Simulation summary

Q: What does DFT (r2SCAN) give for Lu2Ru (space group I4/mmm)?
A: The volume is 22.8 Å³/atom.